Compound; Case; Theory; Remark; Result
C_i near the a-Al₂O₃/a-InGaZn₄O₇ interface; in Al₂O₃ (amorphous), d = 2.0 Å from interface 2, bonded neighbours 1 Al + 2 O and 2 Al + 1 O in charge states +2 and 0, respectively; r2SCAN; "one site in one model; one charge is only metastable; not converged with the cell's size; the same calculation in HSE06 missed its lab check"; +1/0 trap level above the valence band edge of amorphous InGaZn₄O₇ 1.80 eV
Hf-site Sc near the a-HfO₂/a-InGaZn₄O₇ interface; z = 0.7 Å into a-HfO₂ (z = 0 at interface 1), bonding neighbors: 5 O; r2SCAN; "one site in one model; involves a charge at which the stack's own anions bond to each other; the same calculation in HSE06 missed its lab check"; +1/-1 trap level above the valence band edge of amorphous InGaZn₄O₇ 0.58 eV